Computed values

MoTaW(010) in Cmmm, 6.8 Å thick film; GGA-PBE; vacuum work function: 4.70 eV
BAs, O substituting for As in a sheet, 1 in 16; GGA-PBEsol; a-axis lattice constant: 3.309 Å; vertical height h between the lowest and highest atoms: 0.000 Å; average bond length at the dopant site (3 nearest neighbors): 1.569 Å; per-atom area change ΔA/A0: -3.149 %
AlP₂Sc(112̄0) in P3m1, 6.0 Å thick film; GGA-PBEsol; ionization potential: 4.90 eV
Si2CGe in P3m1, (11-20) surface, 8.5 Å film; GGA-PBE; vacuum work function: 4.32 eV
Ge₂IrNiPd₂ in P2₁/m, Ir_Pd⁰ center (7-fold site), vs. pure elements, 24 atoms/cell; r²SCAN (remark: doubtful: it includes the strain energy of another functional's geometry); E_f: 1.21 eV
scheelite hafnium germanate(001), 5.3 Å thick film; HSE06@PBE; computed minimum direct band gap: 5.266 eV
N₄NbTi₃ in Cmmm; vdW-DF-cx (remark: doubtful: it includes the strain energy of another functional's geometry); E_form: -2.02 eV/atom
W2Mo in P-3m1, (10-10) surface, 11.6 Å film; GGA-PBEsol; N(E) within ~0.2 eV of EF: 0.665 states/eV per atom
Ba2ZrPbO6 in I4/m; r²SCAN; a-axis lattice constant: 5.984 Å; cell parameter along the c axis: 8.523 Å
ordered Cd₀.₂₅Mg₀.₇₅O in Cm; MACE-MPA-0+D3(BJ) (machine-learned potential); cell volume per atom: 12.9 Å³/atom
Ba₂O₆TiZr in Fm3̄m, N_O center, substitution level 1/24; vdW-DF2 (remark: doubtful: it includes the strain energy of another functional's geometry); substitution energy: 5.22 eV
CuPSiZr in P4/nmm, Hᵢ⁰ center, simulation box of 32 atoms; GGA-PBEsol; N(E) within ~0.4 eV of EF: 0.203 states/eV per atom
Ti4Nb2C3N3 in Pm; GGA-PBEsol; E_form: -1.27 eV/atom
ordered Ga₀.₅In₁.₅O₃ in R3; MACE-MPA-0+D3(BJ) (machine-learned potential); E_form: -1.85 eV/atom
AlAsGa₃P₃ in P3m1, V_Ga⁰ center (next to 3 As and 1 P), simulation box of 32 atoms; r²SCAN (remark: doubtful: the moment doesn't fit the electron count, so bands are partly filled on this k-mesh); total spin magnetic moment of the cell: 1.149 μ_B; largest local magnetic moment (spin contribution): 0.309 μ_B
NiAs-type CrTe in P63/mmc, (11-20) surface, 8.1 Å film; GGA-PBE (remark: doubtful: it includes the strain energy of another functional's geometry); E_surf: 0.47 J/m^2